Simulation summary

Compound & Symmetry & Case & Functional & Result & experiment \\
\hline
GaAl2P2N & Cm & - & PBEsol & hole mass (harmonic mean over directions) 0.470 m_e; shear modulus (Hill average) 59.72 GPa; Young's modulus (Hill average) 151.6 GPa; Poisson's ratio (Hill average) 0.269; Vickers hardness (empirical estimate) 9.017 GPa & - \\
BAlP2 & P-4m2 & - & optB88-vdW & hole mass (harmonic mean over directions) 0.329 m_e & - \\
2H-aluminum nitride & - & - & PBE+D4 & hole mass (harmonic mean over directions) 0.670 m_e & - \\
zinc oxide & F-43m & under uniaxial strain of +1.2% in the [110] direction & r2SCAN & hole mass (harmonic mean over directions) 0.492 m_e; energy relative to the unstrained cell 0.608 meV/atom; uniaxial stress, positive in tension 1.375 GPa & unstrained ZnO (wurtzite, P63mc): hole mass 0.59 m_e \\